{"formula": "α-cristobalite SiO2(101) slab terminated by 4.9 single Si–OH groups per nm² of surface", "case": "etch step (*NH)2(*O)SiF + HF(g) + NH3(g) → (*NH)2SiF2 + *OH + NH3(g) (HF breaking the Si-O back bond, with NH3 as the proton's relay; NH in place of two of the site's O neighbours), periodic slab with a lateral area of 1.63 nm²", "xc": "r2SCAN+rVV10", "remark": "a proton is already shared or passed in the adsorbed state", "zero-point correction ΔE_ZPE to the adsorption energy of the co-adsorbed reactant pair [eV]": 0.26}